Ge-doped m-ZrO2 (P21/c), 6.25 cat% Ge, in-plane lattice fixed to the polar phase's (001) plane at +3% biaxial strain, most stable orientation of this phase, one Zr30Ge2O64 special quasirandom structure / r2SCAN+rVV10 / monoclinic angle 98.9 degrees / cell volume divided by the number of cation sites 35.56 Å^3 / mean biaxial stress (tension positive) 4.8 GPa